Ti3Ir2Zn3 (P-62m) | r2SCAN | shortest Ti–Ir bond length 2.57 Å | minimum Zn–Zn interatomic distance 2.70 Å